AlGa3Mg2O8 (R-3m) by PBEsol => ΔHf -2.41 eV atom⁻¹
Hf2O8SiSn (P2/m) by r2SCAN => ΔHf -2.95 eV atom⁻¹
Ba2CaCuSr (P4/mmm) by PBEsol => ΔHf 0.04 eV atom⁻¹
CaNNbO2 (I4cm) by HSE06 => ΔHf -2.34 eV atom⁻¹
As2HfS2Zr (Imm2) by PET-MAD-S 1.6 (machine-learned potential) => ΔHf -1.38 eV atom⁻¹
In4Al2PSb5 (P3m1) by PBEsol => ΔHf -0.08 eV atom⁻¹
Bi4ClI3S4 (P3m1) by PET-OMat-S+D3(BJ) (machine-learned potential) => ΔHf -0.65 eV atom⁻¹
Co2Lu2Mn (Immm) by HSE06 (remark: doubtful: it relaxed to a cell whose proportions differ from the given one's by over 8%) => ΔHf -0.16 eV atom⁻¹
As2CuPdSr2 (P-6m2) by r2SCAN => ΔHf -1.03 eV atom⁻¹
Ag2MgY (Fm-3m) by SCAN+rVV10 => ΔHf -0.37 eV atom⁻¹
Bi4O4Se3 (Amm2) by PBEsol => ΔHf -0.90 eV atom⁻¹
TaIr3Al2 (P4/mmm) by revTPSS => ΔHf -0.87 eV atom⁻¹
Nb3Sn2V (Amm2) by LAK (remark: doubtful: it includes the strain energy of another functional's geometry) => ΔHf -0.07 eV atom⁻¹
MnPbRhTi (F-43m) by HSE06 => ΔHf 0.06 eV atom⁻¹
Ag2Au3Cd3 (C2/m) by r2SCAN => ΔHf -0.15 eV atom⁻¹
Ga3InP2Sb2 (Pm) by HSE06 => ΔHf -0.25 eV atom⁻¹